## Te5S [P1]
r2SCAN+D3(BJ) results
average distance from Te to its 2 nearest neighbors: 2.755 Å

## CaIn2Te3S [C2]
HSE06 hybrid DFT results
average distance from Te to its 2 nearest neighbors: 2.801 Å
average distance from S to its 2 nearest neighbors: 2.489 Å

## BaMg2TeS2 [Immm]
HSE06 hybrid DFT results
average distance from Te to its 2 nearest neighbors: 2.826 Å

## Al4TeS5 [Imm2]
HSE06 hybrid DFT results
average distance from Te to its 2 nearest neighbors: 2.551 Å